Computed values

Tl3UNp2S6 (space group C2/m) | r2SCAN+rVV10 | other spins edge below the valence band top: 1.74 eV | other spins edge above the conduction band bottom: 0.26 eV